| Crystal | System | Method | Mayer bond order of the additional F–H bond between the two reactants | Overall charge on the first reactant's atoms by Hirshfeld (stockholder) partitioning [e] | Integrated spin density on the atoms of reactant 1 |
|---|---|---|---|---|---|
| intermediate in the homogeneous gas-phase conversion of PtF6 and CH3SH into Pt(CH3S)F5 and HF via protolysis | triplet, whose only reacting bonds are the old Pt-F and the new H-F | ωB97X-D3(BJ) | 0.18 | -0.71 | 0.29 |